Computed values

Mg diffusion along the coincidence interface of Cu(111) with C-terminated 3C-SiC(-1-1-1), matched at 13:9 surface cells, rotated by 13.9°, SiC strained by -1.4% and -1.4% by RPBE (remark: the same calculation in r2SCAN missed its lab check; an idealized interface) → migration barrier of the Mg_Cu–V_Cu complex in the [-101] direction 0.77 eV, migration barrier of the Mg_Cu–V_Cu complex in the [1-21] direction 0.77 eV